DFT results

| Formula | Case | Method | Work function [eV] |
|---|---|---|---|
| TaS2 | sheet, two layers, parallel, S over S | r²SCAN | 6.08 |